1. W₂GaP [P4mm, no. 99]: PET-OMAD-S (machine-learned potential) formation energy per atom -0.1 eV/atom
2. NbRhPtAg [I4̄m2, no. 119]: hybrid DFT (HSE06) formation energy per atom -0.4 eV/atom